## Ge3C [Imm2, no. 44]
DFT-PBEsol results
density of states within about 0.2 eV of the Fermi level: 0.284 states/eV per atom

## Bi3CdN [Pm-3m, no. 221]
PBEsol+SOC results
calculated band gap: 0.0 eV